1. a-InGaZnO4, O atom (bonded to 1 In, 1 Ga and 1 Zn; 3.76 Å from the defect) at interstitial H (charge -1; as a hydroxyl; nearest metals Zn at 2.5 Å, Ga at 2.7 Å, Zn at 2.7 Å, In at 2.8 Å and Zn at 2.8 Å): HSE06 on r2SCAN geometries (remark: such values missed their lab check; a learned potential made the glass; metals trap two of the electrons, and in HSE06 such forms are almost never as stable as charge +1; includes a lasting rearrangement of the glass) oxygen-17 quadrupolar coupling C_Q 5.94 MHz